## LiBaAgAs2 (I-4m2)
r²SCAN results
mean Bader effective charge QB of Li: 0.87 e
mean Bader effective charge QB of Ba: 1.33 e
mean Bader effective charge QB of Ag: -0.14 e
mean Bader effective charge QB of As: -1.03 e

## C₁₆H₁₆N₂O₂ (P-1, #2)
r2SCAN+rVV10 results
mean Bader effective charge QB of C: 0.22 e
mean Bader effective charge QB of H: 0.10 e
mean Bader effective charge QB of O: -1.24 e
mean Bader effective charge QB of N: -1.35 e

## YTaON₂ (Pnma, #62)
r²SCAN results
mean Bader effective charge QB of Y: 2.12 e
mean Bader effective charge QB of Ta: 2.73 e
mean Bader effective charge QB of O: -1.39 e
mean Bader effective charge QB of N: -1.73 e

## Ac2FeN3 (Immm)
r²SCAN results
mean Bader effective charge QB of Fe: 1.03 e
mean Bader effective charge QB of Ac: 1.97 e
mean Bader effective charge QB of N: -1.66 e

## intermetallic Y₂ScIn₂ (Immm, #71)
r²SCAN results
mean Bader effective charge QB of Y: 1.50 e
mean Bader effective charge QB of Sc: 1.11 e
mean Bader effective charge QB of In: -2.05 e

## intermetallic Y₂ZrZn₆ (P6/mmm, #191)
r²SCAN results
mean Bader effective charge QB of Y: 1.61 e
mean Bader effective charge QB of Zr: 1.39 e
mean Bader effective charge QB of Zn: -0.77 e

## Y2AgZn4Al3 (P-4m2)
r²SCAN results
mean Bader effective charge QB of Y: 1.65 e
mean Bader effective charge QB of Ag: -0.78 e
mean Bader effective charge QB of Zn: -1.18 e
mean Bader effective charge QB of Al: 0.73 e

## Sc₂Hf₂N₃ (scandium hafnium nitride) (C2/m, #12)
r²SCAN results
mean Bader effective charge QB of Sc: 1.66 e
mean Bader effective charge QB of Hf: 1.32 e
mean Bader effective charge QB of N: -1.99 e

## SrZnGa₂Ge (strontium zinc gallium germanide) (Imm2, #44)
r²SCAN results
mean Bader effective charge QB of Sr: 1.39 e
mean Bader effective charge QB of Zn: -0.04 e
mean Bader effective charge QB of Ga: -0.24 e
mean Bader effective charge QB of Ge: -0.87 e

## intermetallic SrY₅Zn₆ (Cmmm, #65)
r²SCAN results
mean Bader effective charge QB of Sr: 1.22 e
mean Bader effective charge QB of Y: 1.48 e
mean Bader effective charge QB of Zn: -1.44 e

## Sr₂La₂Cu₃FeO₁₀ (Pbam, #55)
r2SCAN+U results
mean Bader effective charge QB of Sr: 1.61 e
mean Bader effective charge QB of La: 2.15 e
mean Bader effective charge QB of Cu: 1.07 e
mean Bader effective charge QB of Fe: 1.89 e
mean Bader effective charge QB of O: -1.26 e

## orthorhombic acetic acid (C₂H₄O₂)
r2SCAN+rVV10 results
mean Bader effective charge QB of C: 0.81 e
mean Bader effective charge QB of H: 0.22 e
mean Bader effective charge QB of O: -1.25 e

## Mg₂Ir₅PtB₂ (magnesium iridium platinum boride) (P4/mbm, #127)
r²SCAN results
mean Bader effective charge QB of Mg: 1.66 e
mean Bader effective charge QB of Ir: -0.66 e
mean Bader effective charge QB of Pt: -0.35 e
mean Bader effective charge QB of B: 0.17 e

## RbLiInF5 (C2/c)
r²SCAN results
mean Bader effective charge QB of Rb: 0.91 e
mean Bader effective charge QB of Li: 0.92 e
mean Bader effective charge QB of In: 2.20 e
mean Bader effective charge QB of F: -0.81 e

## Y3PdGe3 (C2/m)
r²SCAN results
mean Bader effective charge QB of Y: 1.60 e
mean Bader effective charge QB of Pd: -0.97 e
mean Bader effective charge QB of Ge: -1.28 e

## intermetallic Cu₃Sn (Cmcm, #63)
r²SCAN results
mean Bader effective charge QB of Cu: -0.07 e
mean Bader effective charge QB of Sn: 0.22 e

## Rb₂Cu₂US₄ (rubidium copper uranium sulfide) (C2/m, #12)
r²SCAN results
mean Bader effective charge QB of Rb: 0.81 e
mean Bader effective charge QB of Cu: 0.47 e
mean Bader effective charge QB of U: 2.05 e
mean Bader effective charge QB of S: -1.15 e

## CsPtO3 (P63/mmc)
r²SCAN results
mean Bader effective charge QB of Cs: 0.91 e
mean Bader effective charge QB of Pt: 1.70 e
mean Bader effective charge QB of O: -0.87 e

## Na₂SnBr₅ (sodium tin bromide) (Cmcm, #63)
r2SCAN+rVV10 results
mean Bader effective charge QB of Na: 0.88 e
mean Bader effective charge QB of Sn: 1.45 e
mean Bader effective charge QB of Br: -0.64 e

## NaAgP₂O₆ (C2/c, #15)
r²SCAN results
mean Bader effective charge QB of Na: 0.91 e
mean Bader effective charge QB of Ag: 0.76 e
mean Bader effective charge QB of P: 3.84 e
mean Bader effective charge QB of O: -1.56 e

## Y2AgZn3Al4 (P-4m2)
r²SCAN results
mean Bader effective charge QB of Y: 1.63 e
mean Bader effective charge QB of Ag: -1.58 e
mean Bader effective charge QB of Zn: -1.65 e
mean Bader effective charge QB of Al: 0.82 e

## C₆H₁₆Cl₄N₂O₄Pd (P-1, #2)
r2SCAN+rVV10 results
mean Bader effective charge QB of N: -1.13 e
mean Bader effective charge QB of H: 0.30 e
mean Bader effective charge QB of Pd: 0.67 e
mean Bader effective charge QB of C: 0.67 e
mean Bader effective charge QB of O: -1.24 e
mean Bader effective charge QB of Cl: -0.57 e

## Y2Ir5InGa2 (P4/mbm)
r²SCAN results
mean Bader effective charge QB of Y: 1.81 e
mean Bader effective charge QB of Ir: -1.04 e
mean Bader effective charge QB of In: 0.70 e
mean Bader effective charge QB of Ga: 0.44 e

## intermetallic La₅AuIn₂ (Pbam, #55)
r²SCAN results
mean Bader effective charge QB of La: 1.06 e
mean Bader effective charge QB of Au: -1.98 e
mean Bader effective charge QB of In: -1.67 e

## Zr₅InSb₃ (zirconium indium antimonide) (P6₃/mcm, #193)
r²SCAN results
mean Bader effective charge QB of Zr: 1.11 e
mean Bader effective charge QB of In: -0.93 e
mean Bader effective charge QB of Sb: -1.54 e

## C₁₆H₂₆N₂O₇ (P1, #1)
r2SCAN+rVV10 results
mean Bader effective charge QB of C: 0.38 e
mean Bader effective charge QB of H: 0.20 e
mean Bader effective charge QB of O: -1.24 e
mean Bader effective charge QB of N: -1.22 e

## C₇H₇NO₆Sr (P-1, #2)
r2SCAN+rVV10 results
mean Bader effective charge QB of Sr: 1.71 e
mean Bader effective charge QB of C: 0.64 e
mean Bader effective charge QB of O: -1.29 e
mean Bader effective charge QB of N: -1.32 e
mean Bader effective charge QB of H: 0.41 e

## NaCeAgS₃ (sodium cerium silver sulfide) (P2₁/m, #11)
r²SCAN results
mean Bader effective charge QB of Na: 0.87 e
mean Bader effective charge QB of Ag: 0.41 e
mean Bader effective charge QB of Ce: 1.95 e
mean Bader effective charge QB of S: -1.07 e

## SrPF (Cmcm, #63)
r²SCAN results
mean Bader effective charge QB of Sr: 1.60 e
mean Bader effective charge QB of P: -0.74 e
mean Bader effective charge QB of F: -0.87 e

## Ra2PuO2(PO4)2 (C2/m)
r2SCAN+U results
mean Bader effective charge QB of Ra: 1.74 e
mean Bader effective charge QB of Pu: 2.78 e
mean Bader effective charge QB of P: 3.85 e
mean Bader effective charge QB of O: -1.40 e

## C₁₀H₁₈N₂O₅ (P2₁, #4)
r2SCAN+rVV10 results
mean Bader effective charge QB of C: 0.56 e
mean Bader effective charge QB of H: 0.17 e
mean Bader effective charge QB of O: -1.26 e
mean Bader effective charge QB of N: -1.23 e

## CsSb₂Se₄ (P-1, #2)
r2SCAN+rVV10 results
mean Bader effective charge QB of Cs: 0.80 e
mean Bader effective charge QB of Sb: 0.96 e
mean Bader effective charge QB of Se: -0.68 e